Simulation summary

formula & space group & method & in-plane (ab) electron effective mass [m_0] & effective electron mass in the c direction [m_0] \\
\hline
TlGaUBr6 & P-31c & r2SCAN+U & 33 & 19 \\